Simulation summary

Hf4GaN2 (P21/m); r2SCAN+D3(BJ); density of states within about 0.4 eV of the Fermi level 0.329 states/eV per atom
tetragonal Y2Sc4Ge3O2 (No. 139), Si-for-Ge substitution (9-fold site), 16.7% Si substitution; DFT-LDA; density of states within about 0.4 eV of the Fermi level 0.529 states/eV per atom
tetragonal NbPd14Ag (No. 123), Pt-for-Pd substitution (site 1 of 5), substitution level 1/28; DFT (PBEsol); density of states within about 0.4 eV of the Fermi level 1.110 states/eV per atom
tetragonal Pt3Al (No. 140), Ge-for-Pt substitution (site 1 of 2), 16.7% Ge substitution; r2SCAN meta-GGA; density of states within about 0.4 eV of the Fermi level 0.425 states/eV per atom
monoclinic V3Mo3B4 (No. 5); HSE06 hybrid DFT; density of states within about 0.4 eV of the Fermi level 0.323 states/eV per atom
rhombohedral Ge2SiC (No. 160), S-for-C substitution, 25% S substitution; AM05; density of states within about 0.4 eV of the Fermi level 0.190 states/eV per atom
orthorhombic Sc3S4 (No. 65), P-for-S substitution (4-fold site), 6.25% P substitution; BEEF-vdW; density of states within about 0.4 eV of the Fermi level 0.264 states/eV per atom
trigonal CoNi2Ga6 (No. 164); DFT (PBEsol); density of states within about 0.4 eV of the Fermi level 0.508 states/eV per atom
tetragonal Heusler Rh2CoSb, Cu-for-Co substitution, substitution level 1/8; r2SCAN+rVV10; density of states within about 0.4 eV of the Fermi level 0.381 states/eV per atom; spin polarisation near the Fermi level -11.07 %; net spin moment of the cell 15.8 μB; largest spin moment on one atom 1.995 μB
tetragonal TaMnIrRh (No. 119), Co-for-Mn substitution, substitution level 1/8; r2SCAN meta-GGA (remark: doubtful: it relaxed to a cell whose proportions differ from the given one's by over 8%); density of states within about 0.4 eV of the Fermi level 0.487 states/eV per atom; spin polarisation near the Fermi level 0.21 %; net spin moment of the cell 1.934 μB; largest spin moment on one atom 4.076 μB
trigonal PtTiNb2S8 (No. 156), Zr-for-Nb substitution (site 2 of 2), substitution level 1/8; r2SCAN+D3(BJ); density of states within about 0.4 eV of the Fermi level 0.341 states/eV per atom
CaRhFeP2 (F222); HSE06 hybrid DFT; density of states within about 0.4 eV of the Fermi level 0.223 states/eV per atom
tetragonal BaMg2AuZn (No. 107); HISS; density of states within about 0.4 eV of the Fermi level 0.552 states/eV per atom
MoZn3 (Pm-3m), neutral C interstitial, 32-atom cell; DFT-LDA; density of states within about 0.4 eV of the Fermi level 0.399 states/eV per atom
tetragonal PdSe (No. 84), C-for-Se substitution, substitution level 1/16; DFT (PBEsol); density of states within about 0.4 eV of the Fermi level 0.366 states/eV per atom
SrLaRh2N2 (P-4m2), O substituting for N, 1 in 8; DFT (PBEsol); density of states within about 0.4 eV of the Fermi level 0.429 states/eV per atom
hexagonal Pd3Au3Ag (No. 176); TASK (remark: doubtful: the average over energy may be far from the value at the Fermi level itself, and can even change the other way); density of states within about 0.4 eV of the Fermi level 0.588 states/eV per atom
tetragonal U2Ni2In (No. 127); DFT-LDA; density of states within about 0.4 eV of the Fermi level 2.591 states/eV per atom; largest spin moment on one atom 0.922 μB
Ta15W (Pm-3m), Zr substituting for Ta (site 1 of 4), 1 in 30; HSE06 hybrid DFT; density of states within about 0.4 eV of the Fermi level 1.059 states/eV per atom
tetragonal TiNb2Mo5 (No. 139), Cr-for-Mo substitution (next to 2 Mo, 4 Nb and 2 Ti), 10% Cr substitution; r2SCAN+SOC (remark: doubtful: the k-mesh, or the interpolation on it, may be too coarse); density of states within about 0.4 eV of the Fermi level 0.810 states/eV per atom
Ta4MoSi3C8 (P3m1), neutral C vacancy (site 1 of 8), 48-atom cell; DFT (PBEsol); density of states within about 0.4 eV of the Fermi level 0.470 states/eV per atom
Yb3Pt4 (R-3), Pd substituting for Pt (site 1 of 3), 1 in 16; r2SCAN meta-GGA; density of states within about 0.4 eV of the Fermi level 6.544 states/eV per atom
B2 PdAl; SCAN; density of states within about 0.4 eV of the Fermi level 0.302 states/eV per atom
SrMo6PS7 (R-3), far pair; TM; density of states within about 0.4 eV of the Fermi level 0.498 states/eV per atom